| compound | space group | method | volumetric mass density [g cm⁻³] | formation energy with respect to competing phases [meV/atom] | cohesive energy Ec [eV atom⁻¹] | density of states at the Fermi level [per eV per atom] |
|---|---|---|---|---|---|---|
| Ca4MgSn3 | I4/mcm | r2SCAN+rVV10 | 3.98 | 9 | 3.36 | 0.84 |